First-principles data

Formula & Symmetry & System & Functional & E$_f$ [eV] \\
\hline
Ga$_4$Al$_4$Se$_7$S & No. 156 & neutral aluminum vacancy (site 2 of 4), 48-atom cell, from the pure elements & rVV10 & 2.61 \\